Simulation summary

At the PBEsol+DMFT at 600 K, paramagnetic level, MnMoO<sub>4</sub> [I4<sub>1</sub>/a] (double counting: following, kelvin: 600) shows a charge gap of the paramagnetic DMFT solution of 3.0 eV, a largest long-lived local moment along one axis in paramagnetic DMFT of 4.8 μ_B and a largest unscreened (instantaneous) local moment along one axis within DMFT of 4.86 μ_B. At the r²SCAN level, MnIrP [F-43m] shows a density ρ of 10.04 g/cm³, a decomposition energy (negative if stable) of 188 meV per atom, an E<sub>coh</sub> of 5.02 eV per atom and a density of states at the Fermi energy of 0.30 per eV per atom. At the r²SCAN level, Ti<sub>2</sub>CrC<sub>3</sub> [Immm] shows a net magnetization of 0.00 μ_B/atom. According to r²SCAN, Eu<sub>2</sub>HF<sub>3</sub> [P4/nmm] has a mean atomic volume of 16.0 Å3/atom.